DFT results

| Formula | System | Method | Remark | Result |
|---|---|---|---|---|
| Si(110), with one H on each top Si atom | etch step (*Si)SiF3 → *SiF + SiF2(g) (SiF2 leaving; once the site has reacted with 2 HF), 1.25 nm² cell | r2SCAN+rVV10 | its k-points omit Γ, so the gap may be too wide | calculated pre-reaction bandgap of the thin slab with surface states 2.06 eV; calculated E_gap (thin slab, incl. surface states, TS) 1.68 eV |
| Ge(110) with a monolayer of F (one on each outermost Ge atom) | etch step (*Ge)(*GeF)GeF2 + HF(g) → (*GeF)GeF3 + *GeH (HF breaking the Ge-Ge back bond; once the site has reacted with 1 F2), computational cell spanning 1.36 nm² in the surface plane | HSE06-D3(BJ)//r2SCAN+rVV10 | its k-points omit Γ, so the gap may be too wide | calculated pre-reaction bandgap of the thin slab with surface states 2.38 eV; E_HOMO (slab, before reaction, vs. vacuum) -7.91 eV; E_LUMO − E_vac of the slab before reaction -5.54 eV; calculated E_gap (thin slab, incl. surface states, products adsorbed) 2.35 eV |
| clean silicon (001)-2×1 with an phosphorus top layer | neutral In atom on Si's site, calculated in a cell of 2.36 square nanometers | HSE06-D3(BJ)//r2SCAN+rVV10 | its electronic state is in doubt; its k-points omit Γ, so the gap may be too wide | calculated gap of the thin slab with its surface states (with In in the fourth atomic layer (under a dimer row)) 0.32 eV; highest occupied level of the slab (with In in the fourth atomic layer (under a dimer row), relative to vacuum) -6.00 eV; lowest unoccupied level of the slab (with In in the fourth atomic layer (under a dimer row), relative to vacuum) -5.67 eV; calculated gap of the thin slab with its surface states (with In in the ninth atomic layer) 0.27 eV; highest occupied level of the slab (with In in the ninth atomic layer, relative to vacuum) -6.04 eV; lowest unoccupied level of the slab (with In in the ninth atomic layer, relative to vacuum) -5.76 eV |
| hydroxylated α-Al2O3(0001), with 15.3 bridging OH per nm² | reaction O-H* + ZnMe2 → O-ZnMe* + CH4 (first ligand exchange), 1.37 nm² cell | HSE06-D3(BJ)//r2SCAN+rVV10 | - | calculated pre-reaction bandgap of the thin slab with surface states included 5.65 eV; pre-reaction HOMO level of the slab relative to E_vac -6.33 eV; vacuum-referenced LUMO level of the slab prior to the reaction -0.68 eV; calculated energy gap of the thin slab including surface states at the reaction's saddle point 4.80 eV; calculated thin-slab band gap including surface states after the reaction and removal of any gaseous product 5.54 eV; top of the slab's occupied states referenced to vacuum after the step once any gaseous product has left -6.54 eV |
| hydroxylated In2O3(111) (bixbyite) with 3.4 μ-OH per nm² | reaction O-H* + ZrCl4 → O-ZrCl3* + HCl (first ligand exchange), calculated in a cell of 1.78 square nanometers | HSE06-D3(BJ)//r2SCAN+rVV10 | - | calculated pre-reaction bandgap of the thin slab with surface states included 2.70 eV; pre-reaction HOMO level of the slab relative to E_vac -6.47 eV; vacuum-referenced LUMO level of the slab prior to the reaction -3.77 eV; calculated thin-slab band gap including surface states after the reaction and removal of any gaseous product 2.66 eV; top of the slab's occupied states referenced to vacuum after the step once any gaseous product has left -7.25 eV; E_LUMO of the reacted slab vs. vacuum (any gas-phase product removed) -4.60 eV |
| GaN(10-10), with one NH2 on each top Ga and one H on each top N | etch step *Ga + *NH + HF(g) + HF(g) → *Ga-F + *NH-H + HF(g) (HF splitting its H-F bond over Ga and NH, with a second HF as the proton's relay), 0.99 nm² cell | HSE06-D3(BJ)//r2SCAN+rVV10 | - | calculated pre-reaction bandgap of the thin slab with surface states 3.57 eV; E_HOMO (slab, before reaction, vs. vacuum) -5.74 eV; E_LUMO − E_vac of the slab before reaction -2.17 eV |
| Si3N4 (amorphous, surface NH2: 4.3 nm⁻², surface NH: 4.3 nm⁻²) | etch step (*N)SiF3 + HF(g) → *NH + SiF4(g) (HF breaking the last Si-N back bond; once the site has reacted with 2 HF), four-coordinate Si site, Si-F = 1.58/1.58/1.58 Å and Si-N = 1.67 Å in the initial state, 1.67 Å bond dissociates, 1.16 nm² periodic cell | r2SCAN+rVV10 | one patch of a glass that a learned potential made; one site of one small amorphous model; the surface is metastable, as it has a lower form | calculated pre-reaction bandgap of the thin slab with surface states 3.96 eV |
| NH2/OH/NH-terminated a-Si2N2O (1.7, 3.4 and 3.4 groups/nm², respectively) | etch step (*N)(*O)2Si(OH) + H2O(g) → (*N)(*O)Si(OH)2 + *OH (H2O breaking the Si-O back bond, with a neighbouring group of the surface as the proton's relay), four-coordinate Si site, Si-O = 1.62/1.63/1.63 Å and Si-N = 1.71 Å in the initial state, 1.63 Å bond dissociates, 1.18 nm² periodic cell | HSE06-D3(BJ)//r2SCAN+rVV10 | its edge-sharing tetrahedra may be unusually reactive; one patch of a glass that a learned potential made; one site of one small amorphous model; the surface is metastable, as it has a lower form | calculated E_gap (thin slab, incl. surface states, products adsorbed) 5.13 eV |